* Ga2Al2S2Te3Se (P1): MS1 (remark: doubtful: it includes the strain energy of another functional's geometry) E_mix (ref. GaAlSSe2 and GaAlSTe2, both Cc) 10.34 meV per atom
* Ga2Al2S2TeSe3 (P1): MS2 (remark: doubtful: it includes the strain energy of another functional's geometry) E_mix (ref. GaAlSSe2 and GaAlSTe2, both Cc) 3.194 meV per atom